According to PBEsol, P substituting for O (4-fold site) in PtAgBi2O6 (R3) (1 in 18) has a ΔE_sub of 2.00 eV.
At the PET-OMat-S (machine-learned potential) level, Ge_Si in Cu2SmSi2 (C2/m) (sublattice concentration 1/12) shows a ΔE_sub of 0.17 eV.
According to HSE06, V substituting for Mo in MoCoGa (F-43m) (1 in 8) (remark: doubtful: it includes the strain energy of another functional's geometry) has a ΔE_sub of -0.17 eV.
At the mBEEF level, Sc_Al (6-fold site) in δ-Ni2Al3 (P-3m1) (sublattice concentration 1/18) shows a ΔE_sub of 1.06 eV.
According to PET-OMat-S+D3(BJ) (machine-learned potential), Ge substituting for Ta in M-YTaO4 (C2/c) (1 in 4) has a ΔE_sub of 5.96 eV.
At the SevenNet-l3i5 (machine-learned potential) level, Pb substituting for Nb (site 3 of 3) in NbSe2 (P-6m2) (1 in 12) (remark: doubtful: it includes the strain energy of another functional's geometry) shows a ΔE_sub of 3.07 eV.
At the HSE06 level, Al_Zn in Zn2Pt3Mg3 (P63/mcm) (sublattice concentration 1/8) (remark: doubtful) shows a ΔE_sub of -0.74 eV.
At the r2SCAN-L level, Cd_In (site 2 of 4) in GaIn3As4 (Amm2) (sublattice concentration 1/12) (remark: doubtful: it includes the strain energy of another functional's geometry) shows a ΔE_sub of 0.84 eV.
According to PBEsol, Fe_Co in Al5CoNb (P4/mmm) (sublattice concentration 1/4) has a ΔE_sub of 0.35 eV.
According to vdW-DF3-opt2, Ti_Y (site 2 of 2) in ZrY2CaP4 (P2/m) (sublattice concentration 1/8) (remark: doubtful: it includes the strain energy of another functional's geometry) has a ΔE_sub of 0.89 eV.
At the HSE06 level, Pb_Sn in zeta-Sn3Cu10 (P63/m) (sublattice concentration 1/6) (remark: doubtful: it includes the strain energy of another functional's geometry) shows a ΔE_sub of 0.68 eV.
At the HSE06 level, Sc_Y (site 1 of 3) in B-type yttrium sesquioxide (sublattice concentration 1/18) (remark: doubtful: it includes the strain energy of another functional's geometry) shows a ΔE_sub of 0.50 eV.
At the r2SCAN level, Sb_In in InP (indium monophosphide) (sublattice concentration 1/16) shows a ΔE_sub of 2.44 eV.
According to TM, Zr substituting for Hf in HfVMn4 (F-43m) (1 in 4) (remark: doubtful: it includes the strain energy of another functional's geometry) has a ΔE_sub of 0.31 eV.
At the rev-vdW-DF2 level, Fe_Os in OsBr4 (osmium(IV) bromide) (Cmmm) (sublattice concentration 1/6) shows a ΔE_sub of -1.29 eV.
At the PBEsol level, Co_Ta in alpha-ditantalum carbide (sublattice concentration 1/18) (remark: doubtful) shows a ΔE_sub of 2.40 eV.